Simulation summary

Within DFT-r2SCAN, cobalt interstitial in amorphous TiO2 (net charge +3, Fermi energy at midgap, cell average over ground-state sites) (remark: not checked against measurements; a learned potential made the glass) is found to have an incorporation energy with respect to bulk Co of -1.51 eV and an insertion energy relative to an isolated Co atom of -6.14 eV.
Within r2SCAN on r2SCAN+rVV10 geometries, one HF molecule in carbon-doped oxide (SiCOH) with one CH3 per Si (amorphous Si22C22O33H66 model) (lowest-energy site in one cell, centered 2.61 Å from the nearest atom of the pristine glass, shortest contact H–O 1.70 Å) (remark: not checked against measurements; the glass is a bond-switching model) is found to have a ΔE_sol (free gas → dissolved state, negative if exothermic) of -0.46 eV.
Within r2SCAN+rVV10 on rescaled r2SCAN geometries, P trapped at a vacancy of Si in NiSi (Pnma) (P next to 6 Ni and 2 Si, including the vacancy's formation, P taken from PH3 with release of H2, removed Si referred to the pure element) (remark: not checked against measurements) is found to have a solution energy E_sol excluding zero-point energy of 0.01 eV and a ΔE_sol (with r2SCAN ZPE correction) of -0.17 eV.
Ni_i in titanium(IV) carbide (TiC) (Fm-3m) was studied in RPBE on r2SCAN geometries (remark: not checked against measurements), where its E_sol(Ni) vs. bulk Ni equals 4.90 eV.
magnesium interstitial in amorphous Ta4N5 (geometry-optimized from the largest cavities, site average) was studied in DFT-r2SCAN (remark: not checked against measurements; a learned potential made the glass; the glass settled further at some sites), where its incorporation energy with respect to bulk Mg equals -0.31 eV.
lithium interstitial in amorphous MgAl2O4 (net charge +1, Fermi energy at midgap, cell average over ground-state sites) was studied in PBEsol on r2SCAN geometries (remark: not checked against measurements; a learned potential made the glass), where its incorporation energy with respect to bulk Li equals -2.04 eV and its insertion energy relative to an isolated Li atom equals -3.72 eV.
Within DFT-r2SCAN, Al_Ta in tantalum heminitride (Ta2N) (P-31m) (chemical-potential range limited by precipitation of the pure elements or by vacancies forming spontaneously, without other compounds as competing phases) (remark: not checked against measurements) is found to have an Al impurity formation energy in the Ta-rich limit, referenced to bulk Al of 1.38 eV and an Al impurity formation energy in the N-rich limit, referenced to bulk Al of -0.17 eV.
One CO2 molecule in amorphous SiO2 (at one cell's lowest site, centred 3.09 Å from the nearest atom of the undisturbed glass, closest contact C to O 3.06 Å) was studied in PBE0-D3(BJ) on r2SCAN+rVV10 geometries (remark: not checked against measurements; a learned potential made the glass), where its ΔE_sol (free gas → dissolved state, negative if exothermic) equals -0.42 eV.
an extra Rh atom in amorphous Pd80Si20 (relaxed from the largest voids, mean over sites) was studied in RPBE on r2SCAN geometries (remark: not checked against measurements; a learned potential made the glass), where its incorporation energy with respect to bulk Rh equals 0.61 eV and its formation energy of the saddle-point configuration of the lowest-barrier hop, with μ_Rh = E(bulk Rh) equals 1.45 eV.
Within PBEsol on rescaled r2SCAN geometries, F trapped at a vacancy of Ti in titanium trialuminide (TiAl3) (I4/mmm) (F coordination: 3 Al, incl. E_f(V_Ti) vs. elemental Ti, F source: F2 gas) (remark: not checked against measurements) is found to have a solution energy E_sol excluding zero-point energy of -0.34 eV and a ΔE_sol (with r2SCAN ZPE correction) of -0.33 eV.
La dissolved interstitially in a-Si:H with 10% H (net charge +2, Fermi energy at midgap, cell average over ground-state sites) was studied in PBEsol on r2SCAN geometries (remark: not checked against measurements; a learned potential made the glass; charge or spin leaves the guest in some cells; the glass settled further in some cells), where its incorporation energy with respect to bulk La equals -1.28 eV and its insertion energy relative to an isolated La atom equals -6.02 eV.
Within RPBE on r2SCAN geometries, interstitial Ni in W2C (P-31m) (remark: not checked against measurements) is found to have an E_sol(Ni) vs. bulk Ni of 2.45 eV.
One H2 molecule in amorphous silicon oxycarbide with 9% C and no H (modelled as Si42C10O64) (at one cell's lowest site, centred 3 Å from the nearest atom of the undisturbed glass, closest contacts H to O 2.71 Å and H to O 2.80 Å) was studied in rev-vdW-DF2 on r2SCAN+rVV10 geometries (remark: not checked against measurements; the glass is a bond-switching model), where its ΔE_sol (free gas → dissolved state, negative if exothermic) equals -0.14 eV.
Within DFT-r2SCAN, P trapped at a vacancy in elemental ruthenium (Ru) (P63/mmc) (phosphorus uptake from gaseous P2 at a site bordered by 12 Ru, counting the cost of creating the vacancy) (remark: not checked against measurements) is found to have a solution energy E_sol excluding zero-point energy of -0.61 eV and a ZPE-corrected solution energy of -0.62 eV.
Within optB86b-vdW on r2SCAN geometries, Ge on Ni's site in NiAl (Pm-3m) (remark: not checked against measurements) is found to have a solution energy of Ge relative to bulk Ge and bulk Ni of 2.36 eV.
Li_Ti in dititanium nitride (Ti2N) (P42/mnm) was studied in RPBE on r2SCAN geometries (remark: not checked against measurements), where its solution energy of Li relative to bulk Li and bulk Ti equals 1.82 eV.